Calculated properties

At the GGA-PBEsol level, a ZnMoO4(0 1 0) slab (P21/c) (10.2 Å thick film) shows an ionization potential of 7.66 eV.
At the GGA-PBEsol level, a Cd4ZnS5(1 0 0) slab (Imm2) (8.1 Å thick film) shows an ionization potential of 6.01 eV.
At the HSE06 hybrid DFT level, a sheet of PbB2O3F2 (P31m) (1 layer) (remark: doubtful) shows an ionization potential of 12.20 eV.
According to HSEsol, a Cs2Li3At5(0 1 0) slab (C2/m) (7.2 Å thick film) has an ionization potential of 5.65 eV.
According to PBEsol+D3, the (100) surface of Rb4OBr2 (I4/mmm) (5.4 Å film) has an ionization potential of 2.00 eV.
At the r2SCAN+SOC level, a BaSrZn2SiSn(11-20) slab (P3m1) (4.4 Å thick film) shows an ionization potential of 3.11 eV.
At the HSE12s+SOC level, a Tl4InBr5(1 0 0) slab (I4/m) (5.2 Å thick film) shows an ionization potential of 5.79 eV.
At the r2SCAN+D3(BJ) level, a 2D sheet of BaRh2F12 (P-1) (layer count 1) shows an ionization potential of 8.87 eV.
At the DFT-LDA level, the (100) surface of In4GaAs2Sb3 (Imm2) (8.9 Å film) shows an ionization potential of 4.74 eV.
According to HSE06 hybrid DFT, the (001) surface of Rb2SrSnTe4 (I-42m) (11.9 Å film) has an ionization potential of 5.50 eV.
At the r2SCAN meta-GGA level, a La2ZnRhO6(0 1 0) slab (P21/c) (5.7 Å thick film) shows an ionization potential of 5.13 eV.
At the vdW-DF-cx level, a 2D sheet of HPbOI shows an ionization potential of 5.89 eV.